Simulation summary

LAK on r²SCAN geometries run on SiGe (F-43m) with B on 0.926% of the Ge sites (2.2×10²⁰ cm⁻³), ordered alloy, periodic array of neutral dopants, at the undoped r2SCAN lattice, no spin-orbit coupling (remark: the same calculation in HSE06 missed its lab check) finished: calculated Δ(E_C − E_V) of the pristine host with the same density p of jellium-compensated holes = 0.004 eV, optical effective mass for the same hole doping modelled by a uniform neutralising background instead of dopants = 0.305 mₑ, unscreened Drude plasma frequency of the pure host with equivalent jellium-compensated hole doping = 0.991 eV
r²SCAN run on In-substituted Si3Ge (P-4m2, 6.25% of Ge atoms replaced, dopant density 7.5×10²⁰ cm⁻³), non-SOC calculation, ordered alloy host at its undoped r2SCAN lattice constants, periodic neutral impurity array (remark: the same calculation in HSE06 missed its lab check) finished: calculated Δ(E_C − E_V) of the pristine host with the same density p of jellium-compensated holes = 0.016 eV, optical effective mass for the same hole doping modelled by a uniform neutralising background instead of dopants = 0.345 mₑ, unscreened Drude plasma frequency of the pure host with equivalent jellium-compensated hole doping = 1.74 eV
HSE06 on r²SCAN geometries run on SiGe (F-43m) at a substitutional P doping level of 7.3×10²⁰ cm⁻³ (Si-site dopant fraction x = 3.12%), non-SOC calculation, ordered alloy host at its undoped r2SCAN lattice constants, periodic neutral impurity array (remark: this method missed its lab check) finished: calculated change in E_g on adding as many electrons to the undoped host in jellium = -0.026 eV, electron effective mass from the plasma frequency (undoped host in jellium, same n) = 0.358 mₑ, unscreened ω_p of the jellium-compensated pristine host at equal electron concentration = 1.68 eV
r²SCAN run on InAs (F-43m) with Te on 3.12% of the As sites (5.6×10²⁰ cm⁻³), periodic array of neutral dopants, at the undoped r2SCAN+rVV10 lattice, no spin-orbit coupling (remark: the same calculation in HSE06 missed its lab check) finished: calculated change in E_g on adding as many electrons to the undoped host in jellium = -0.008 eV
TASK on r²SCAN geometries run on SiGe (F-43m) with Tl on 1.56% of the Ge sites (3.7×10²⁰ cm⁻³), ordered alloy, periodic array of neutral dopants, at the undoped r2SCAN lattice, no spin-orbit coupling (remark: the same calculation in HSE06 missed its lab check) finished: calculated Δ(E_C − E_V) of the pristine host with the same density p of jellium-compensated holes = 0.009 eV, optical effective mass for the same hole doping modelled by a uniform neutralising background instead of dopants = 0.273 mₑ, unscreened Drude plasma frequency of the pure host with equivalent jellium-compensated hole doping = 1.36 eV
HSE06 on r²SCAN geometries run on β-Ga2O3 (C2/m) with Ge on 8.33% of the Ga sites (3.2×10²¹ cm⁻³), periodic array of neutral dopants, site beside 4 O, at the undoped r2SCAN lattice, site symmetry m, no spin-orbit coupling (remark: this method missed its lab check; another form is close in energy, and other methods may prefer it) finished: calculated change in E_g on adding as many electrons to the undoped host in jellium = -0.297 eV, blue shift of the absorption edge of the undoped host at the same electron concentration in jellium = 1.768 eV, electron effective mass from the plasma frequency (undoped host in jellium, same n) = 0.539 mₑ, unscreened ω_p of the jellium-compensated pristine host at equal electron concentration = 2.85 eV
TASK on r²SCAN+rVV10 geometries run on 2H-MoTe2:Nb (P63/mmc, 12.5% Mo-site substitution, [Nb] = 1.6×10²¹ cm⁻³), non-SOC calculation, bulk layered phase, ordered array of charge-neutral dopants, undoped lattice constants from r2SCAN+rVV10 (remark: the same calculation in HSE06 missed its lab check) finished: calculated Δ(E_C − E_V) of the pristine host with the same density p of jellium-compensated holes = 0.007 eV
r²SCAN run on ZnO (P63mc) at a doping level of 1.2×10²¹ cm⁻³ (2.78% substitution of Zn by B), neutral dopants arranged periodically, fixed undoped r2SCAN cell, without spin-orbit interaction (remark: the same calculation in HSE06 missed its lab check) finished: calculated change in E_g on adding as many electrons to the undoped host in jellium = -0.025 eV, blue shift of the absorption edge of the undoped host at the same electron concentration in jellium = 1.335 eV, electron effective mass from the plasma frequency (undoped host in jellium, same n) = 0.469 mₑ, unscreened ω_p of the jellium-compensated pristine host at equal electron concentration = 1.86 eV
TASK on r²SCAN geometries run on GaAs (F-43m) with C on 3.12% of the As sites (6.9×10²⁰ cm⁻³), periodic array of neutral dopants, at the undoped r2SCAN lattice, no spin-orbit coupling (remark: the same calculation in HSE06 missed its lab check) finished: calculated Δ(E_C − E_V) of the pristine host with the same density p of jellium-compensated holes = 0.009 eV, optical gap widening in a charged cell of the undoped host with as many holes and a uniform negative background = 0.429 eV, optical effective mass for the same hole doping modelled by a uniform neutralising background instead of dopants = 0.402 mₑ, unscreened Drude plasma frequency of the pure host with equivalent jellium-compensated hole doping = 1.54 eV
TASK on r²SCAN geometries run on Si-substituted R3m InGaZnO4 (In-site fraction 4%, dopant density 4.9×10²⁰ cm⁻³), crystalline, separate Ga and Zn layers, periodic dopants (q = 0), undoped r2SCAN cell, w/o SOC (remark: the same calculation in HSE06 missed its lab check) finished: calculated change in E_g on adding as many electrons to the undoped host in jellium = -0.011 eV, blue shift of the absorption edge of the undoped host at the same electron concentration in jellium = 0.714 eV, electron effective mass from the plasma frequency (undoped host in jellium, same n) = 0.367 mₑ, unscreened ω_p of the jellium-compensated pristine host at equal electron concentration = 1.36 eV
r²SCAN run on Zr-doped InGaZnO4 (R3m, 25% of In sites substituted, 3.1×10²¹ cm⁻³), crystalline, separate Ga and Zn layers, periodic dopants (q = 0), undoped r2SCAN cell, w/o SOC (remark: the same calculation in HSE06 missed its lab check) finished: calculated change in E_g on adding as many electrons to the undoped host in jellium = -0.003 eV, blue shift of the absorption edge of the undoped host at the same electron concentration in jellium = 1.999 eV, electron effective mass from the plasma frequency (undoped host in jellium, same n) = 0.656 mₑ, unscreened ω_p of the jellium-compensated pristine host at equal electron concentration = 2.54 eV
TASK on r²SCAN geometries run on As-substituted Si3Ge (P-4m2, 6.25% of Ge atoms replaced, dopant density 7.5×10²⁰ cm⁻³), non-SOC calculation, ordered alloy host at its undoped r2SCAN lattice constants, periodic neutral impurity array (remark: the same calculation in HSE06 missed its lab check) finished: calculated change in E_g on adding as many electrons to the undoped host in jellium = -0.025 eV
r²SCAN run on bulk Si (Fd-3m) containing Bi_Si defects at a site fraction of 1.56% (7.7×10²⁰ cm⁻³), neutral dopants arranged periodically, fixed undoped r2SCAN cell, without spin-orbit interaction (remark: the same calculation in HSE06 missed its lab check) finished: calculated change in E_g on adding as many electrons to the undoped host in jellium = -0.008 eV, electron effective mass from the plasma frequency (undoped host in jellium, same n) = 0.361 mₑ, unscreened ω_p of the jellium-compensated pristine host at equal electron concentration = 1.72 eV
LAK on r²SCAN geometries run on InAs (F-43m) at a substitutional C doping level of 2.8×10²⁰ cm⁻³ (As-site dopant fraction x = 1.56%), periodic dopant array, charge state q = 0, cell fixed to the undoped r2SCAN+rVV10 lattice, no SOC (remark: the same calculation in HSE06 missed its lab check) finished: calculated Δ(E_C − E_V) of the pristine host with the same density p of jellium-compensated holes = 0.002 eV, optical gap widening in a charged cell of the undoped host with as many holes and a uniform negative background = 0.242 eV, optical effective mass for the same hole doping modelled by a uniform neutralising background instead of dopants = 0.483 mₑ, unscreened Drude plasma frequency of the pure host with equivalent jellium-compensated hole doping = 0.890 eV
r²SCAN run on Si-substituted R3m InGaZnO4 (Zn-site fraction 6.25%, dopant density 7.7×10²⁰ cm⁻³), crystalline, Ga and Zn in distinct layers, ordered neutral dopants, lattice constants fixed at pristine r2SCAN values, dopant site symmetry m, SOC neglected (remark: the same calculation in HSE06 missed its lab check) finished: calculated change in E_g on adding as many electrons to the undoped host in jellium = 0.000 eV, blue shift of the absorption edge of the undoped host at the same electron concentration in jellium = 1.447 eV, electron effective mass from the plasma frequency (undoped host in jellium, same n) = 0.497 mₑ, unscreened ω_p of the jellium-compensated pristine host at equal electron concentration = 2.06 eV
HSE06 on r²SCAN geometries run on cubic In2O3 (space group Ia-3) in which Ta replaces 3.12% of the In atoms (9.5×10²⁰ cm⁻³), neutral dopant in a periodic supercell, site coordinated by 6 O, undoped r2SCAN lattice parameters, site symmetry 2, without SOC (remark: this method missed its lab check; another form is close in energy, and other methods may prefer it) finished: calculated change in E_g on adding as many electrons to the undoped host in jellium = -0.215 eV, blue shift of the absorption edge of the undoped host at the same electron concentration in jellium = 1.595 eV, electron effective mass from the plasma frequency (undoped host in jellium, same n) = 0.426 mₑ, unscreened ω_p of the jellium-compensated pristine host at equal electron concentration = 2.48 eV